{"compound": "a-Al2O3 slab with 7.2 surface OH per nm²", "system": "reaction MoCl5 → MoCl4* + Cl* at a full inhibitor layer of pivalic acid (bound by tBuCOOH + OH* → C5H9O2* + H2O; 3.6 per nm²), 1.11 nm² cell", "method": "HSE06-D3(BJ)//r²SCAN+rVV10", "remark": "not checked against measurements; from a constrained structure, not a true saddle; one patch of a glass that a learned potential made; the slab has a lower form", "transition-state energy (relative to the separated reactants) [eV]": 3.05, "activation barrier (from the adsorbed state) [eV]": 3.56, "shift of the transition-state energy by the inhibitor (inhibited less uninhibited surface, each at its best site) [eV]": 5.01}
{"compound": "a-HfO2 slab with 6.7 surface OH per nm²", "system": "reaction Hf(NMe2)4 → HfC8H24N4(H)* (in which the surface's O-H bond parts, with what it took from the surface in brackets; Hf(NMe2)4 = tetrakis(dimethylamido)hafnium) at a full inhibitor layer of aniline (bound by aniline + OH* → C6H6N* + H2O; 4.2 per nm²), less one molecule per cell,, 1.19 nm² cell", "method": "ωB97M-V//r²SCAN+rVV10", "remark": "not checked against measurements; from a constrained structure, not a true saddle; one patch of a glass that a learned potential made", "transition-state energy (relative to the separated reactants) [eV]": -0.96, "activation barrier (from the adsorbed state) [eV]": 0.14, "shift of the transition-state energy by the inhibitor (inhibited less uninhibited surface, each at its best site) [eV]": 1.69}
{"compound": "a-SiO2 slab with 4.1 surface OH per nm²", "system": "reaction O-H* + Hf(NMe2)4 → O-Hf(NMe2)3* + HNMe2 (Hf(NMe2)4 = tetrakis(dimethylamido)hafnium) at a full inhibitor layer of methanesulfonic acid (bound by MeSO3H + OH* → CH3SO3* + H2O; 3.4 per nm²), 1.45 nm² cell", "method": "optB88-vdW//r²SCAN+rVV10", "remark": "not checked against measurements; from a constrained structure, not a true saddle; one patch of a glass that a learned potential made; the slab has a lower form", "transition-state energy (relative to the separated reactants) [eV]": 0.62, "activation barrier (from the adsorbed state) [eV]": 1.71}
{"compound": "amorphous hydrogenated silicon carbide (a-SiC:H) containing 42 at.% hydrogen (Si40C44H60 model)", "system": "reaction Si-C + H2 → Si-H + H-C of one molecule with one Si-C bond, at one 1.89 Å bond picked as typical, with the attacked Si bonded to 4 C, and the leaving C to 2 H and 2 Si at angles of 105°, 107° and 115° to the bond", "method": "r²SCAN+rVV10", "remark": "barely checked against measurements; the glass is a bond-switching model; probably about 0.2 eV too low, to judge by coupled cluster on molecules; the highest of 2 saddles", "transition-state energy (relative to the free gas and the empty glass) [eV]": 2.97, "activation barrier (from the molecule's lowest state beside the bond) [eV]": 3.01}